DFT (PBEsol) gives U$_2$SbN$_2$(11$\bar{2}$0) (space group P$\bar{3}$m1) (slab thickness = 5.7 Å) a density of states within about 0.2 eV of the Fermi level of 1.938 states/eV per atom, a spin polarisation near the Fermi level of 85.41 % and a largest spin moment on one atom of 1.126 μB.
hybrid DFT (HSE06) gives a neutral Au vacancy (site 3 of 3) in Y2Au4ZnGa3 (space group P-4m2) (30-atom cell) a density of states within about 0.4 eV of the Fermi level of 0.425 states/eV per atom.
DFT (r2SCAN) predicts that InZnBa(010) (space group C2/m) (slab thickness = 7.5 Å) has a work function of 2.94 eV.
DFT (r2SCAN) predicts that Sn$_2$CuBa(001) (space group Cmcm) (slab thickness = 9.2 Å) has a surface energy of 0.70 J/m2.
DFT (r2SCAN) gives La$_2$OS$_2$(010) (space group Cmc2$_1$) (slab thickness = 7.6 Å) a surface energy of 0.87 J/m2.
HSEsol gives Cu$_7$Pt$_4$Rh (space group P$\bar{3}$m1) a bulk modulus of 213 GPa.
DFT (r2SCAN) gives Bi substituting for Zn in CsZn4P3 (space group P4/mmm) (1 in 16) a calculated gap between filled and empty levels of 0.000 eV.
DFT (PBEsol) gives neutral V$_\text{As}$ in Ru$_2$BaAsP (space group I4mm) (simulation box of 25 atoms) a density of states within about 0.4 eV of the Fermi level of 0.623 states/eV per atom.
DFT (PBEsol) gives WYN$_3$ (space group Ama2) a formation energy of -1.07 eV/atom.
DFT (PBEsol) gives neutral Sb$_\text{i}$ in SnKSb (space group P6$_3$mc) (simulation box of 24 atoms) (remark: doubtful) a net spin moment of the cell of 0.457 μB and a largest spin moment on one atom of 0.068 μB.
PBEsol+SOC predicts that CoBa$_2$N$_2$(001) (space group I4/mmm) (slab thickness = 6.3 Å) has a density of states within about 0.2 eV of the Fermi level of 0.461 states/eV per atom, a largest spin moment on one atom of 0.812 μB and a largest orbital moment on one atom, in size of 0.005 μB.
DFT (PBEsol) predicts that PdLaSi (space group I4$_1$md) has a calculated band gap of 0.00 eV.
hybrid DFT (HSE06) gives TaNb3Zn4 (space group I4mm) a formation energy of 0.13 eV/atom.
hybrid DFT (HSE06) predicts that the (111) surface of Y6Al2O (space group Fm-3m) (21.8 Å film) (remark: doubtful: it includes the strain energy of another functional's geometry) has a surface energy of 1.11 J/m2.
TASK gives Bi$_2$Ir$_2$TeS (space group P2$_1$) a calculated band gap of 0.47 eV.
DFT (PBEsol) gives IrCr(100) (space group Cmmm) (slab thickness = 5.7 Å) a density of states within about 0.2 eV of the Fermi level of 1.215 states/eV per atom, a spin polarisation near the Fermi level of 6.15 % and a largest spin moment on one atom of 1.250 μB.